Simulation summary

ReFe3Ge8 (C222) was studied in optB88-vdW, where its DOS within ~0.4 eV of EF equals 0.502 states/eV per atom, its spin polarization P close to the Fermi level equals -22.21 % and its largest atomic spin magnetic moment equals 1.549 μB. Pt2AuCuAl12 (P3m1, #156) (pressurized to 20 GPa) was studied in DFT-PBEsol, where its DOS within ~0.4 eV of EF equals 0.316 states/eV per atom. Mo3ReS8 (P-6m2, #187) (pressurized to 1 GPa) was studied in PBE+D3(BJ), where its DOS within ~0.4 eV of EF equals 0.253 states/eV per atom. Within DFT-PBEsol, SnSi2 (C2/m, #12) (under uniaxial strain of +2% in the [001] direction, other dimensions fixed) is found to have a DOS within ~0.4 eV of EF of 0.168 states/eV per atom, an E_strained − E_unstrained of 3.522 meV/atom and an axial stress under uniaxial loading (tensile positive) of 2.324 GPa. Within vdW-DF-cx, HfV3O8 (Pmm2, #25) is found to have a DOS within ~0.4 eV of EF of 0.421 states/eV per atom, a spin polarization P close to the Fermi level of 96.19 % and a largest atomic spin magnetic moment of 1.220 μB. Within DFT (LDA), Mo3VS7Se (Cm, #8) (+1.12% [001]/[010] shear strain) (remark: doubtful) is found to have a DOS within ~0.4 eV of EF of 0.255 states/eV per atom. NbO2 (C2/m, #12) was studied in DFT (r2SCAN), where its DOS within ~0.4 eV of EF equals 0.268 states/eV per atom. Within TPSS, MgCr6Al2GaAs3 (P-6m2) (-1% biaxial strain in the (0001) plane) is found to have a DOS within ~0.4 eV of EF of 0.656 states/eV per atom. ordered W0.5Mo0.5N (P3m1, #156) (-2% (0001) biaxial strain) was studied in DFT (r2SCAN), where its DOS within ~0.4 eV of EF equals 0.392 states/eV per atom. Sn3Si4C5Ge2 (Cm, #8) (pressurized to 1.5 GPa) was studied in SCAN, where its DOS within ~0.4 eV of EF equals 0.161 states/eV per atom. Li4NbAu3O8 (C2/m, #12) was studied in DFT-PBEsol, where its DOS within ~0.4 eV of EF equals 0.263 states/eV per atom. Ge15C (Amm2, #38) was studied in SCAN, where its DOS within ~0.4 eV of EF equals 0.075 states/eV per atom. Ag2V3S6Te (P-62m, #189) (-2.4% uniaxial strain parallel to [1-100]) was studied in MS2, where its DOS within ~0.4 eV of EF equals 0.434 states/eV per atom. TaNbCo4 (R-3m) was studied in DFT-PBEsol, where its DOS within ~0.4 eV of EF equals 1.459 states/eV per atom, its spin polarization P close to the Fermi level equals -3.01 % and its largest atomic spin magnetic moment equals 0.143 μB. WP2 (Pa-3, #205) was studied in DFT (r2SCAN), where its DOS within ~0.4 eV of EF equals 1.230 states/eV per atom and its total energy with respect to the C2/m structure equals 761.4 meV/atom. Ti8CN3 (P2/m, #10) (pressurized to 3 GPa) was studied in LAK, where its DOS within ~0.4 eV of EF equals 0.460 states/eV per atom.